DFT results

SnSi7 (P3m1); rSCAN; density of states within about 0.4 eV of the Fermi level: 0.072 states/eV per atom
Ag3In2 (R-3m); DFT-LDA; density of states within about 0.4 eV of the Fermi level: 0.284 states/eV per atom
Mg2Cu2SnSb (Pmn21); r2SCAN+D3(BJ); density of states within about 0.4 eV of the Fermi level: 0.248 states/eV per atom
TiPt3Si4 (Pm), As substituting for Si (site 1 of 4), 1 in 16; DFT (PBEsol); density of states within about 0.4 eV of the Fermi level: 0.502 states/eV per atom
Al2Cd (I4/mmm), neutral Al-on-Cd antisite, 27-atom cell; DFT (PBEsol); density of states within about 0.4 eV of the Fermi level: 0.393 states/eV per atom
HgReO3 (Pm-3m); r2SCAN meta-GGA; density of states within about 0.4 eV of the Fermi level: 0.529 states/eV per atom
ZnGeSb2 (P-4m2), In substituting for Zn, 1 in 8; DFT (PBE); density of states within about 0.4 eV of the Fermi level: 0.418 states/eV per atom
Si3GeSn2 (Imm2), neutral silicon self-interstitial, supercell of 30 atoms; DFT (PBEsol); density of states within about 0.4 eV of the Fermi level: 0.169 states/eV per atom
lanthanum hexaboride (LaB6) (Pm-3m), carbon substituting for boron, sublattice concentration 1/24; DFT (PBEsol); density of states within about 0.4 eV of the Fermi level: 0.132 states/eV per atom
Nb2AsP (Imm2), sulfur substituting for arsenic, sublattice concentration 1/9; DFT (PBEsol); density of states within about 0.4 eV of the Fermi level: 0.273 states/eV per atom
K2ZrWO6 (P4/mmm), N substituting for O (next to 2 W), 16.7% N; DFT (PBE) (remark: doubtful); density of states within about 0.4 eV of the Fermi level: 0.375 states/eV per atom
CoNi2Si6 (Immm), Zn substituting for Si (next to 2 Co and 2 Ni), 1 in 24; DFT (PBEsol); density of states within about 0.4 eV of the Fermi level: 0.189 states/eV per atom